Calculated properties

## CaMg2Ag4 (space group I4/mmm)
SevenNet-0 (machine-learned potential) results
frequency of the lowest Γ-point optical mode (negative values denote imaginary frequencies): 52.47 cm^-1

## Bi3SbSe2Te4 (space group Pm), +2% equibiaxial strain in (010)
GFN1-xTB (tight binding) results
E(ε) − E(0): 5.066 meV per atom
average in-plane stress (σ_xx + σ_yy)/2 (tensile > 0): 1.244 GPa

## Hf4Ti2SiGe3 (space group Amm2), +2.4% uniaxial deformation along [100], cell otherwise fixed
MACE-MPA-0 (machine-learned potential) results
E(ε) − E(0): 6.219 meV per atom
longitudinal stress in uniaxial tension (+) or compression (−): 4.580 GPa

## Pd5ZnBi (space group P4/mmm)
PET-MAD-S 1.6 (machine-learned potential) results
incompressibility: 127 GPa

## In2Sb2S3Te3 (space group P2/m)
rev-vdW-DF2 results
V/N: 27.5 Å^3/atom

## Co3Ni (space group P-6m2), at 8 GPa
DFT-LDA results
N(E) within ~0.2 eV of E_F: 0.948 states/eV per atom
mean Fermi velocity ⟨v_F⟩: 3.086 10⁵ m/s
spin polarisation in the vicinity of the Fermi level: -66.95 %
highest spin magnetic moment among all atomic sites: 1.625 μB

## ZrBi (space group P2_13)
PET-OMAD-S (machine-learned potential) results
frequency of the lowest Γ-point optical mode (negative values denote imaginary frequencies): 72.27 cm^-1

## Ca3Mg2Ge4 (space group C2/m)
WC results
heat of formation: -0.58 eV per atom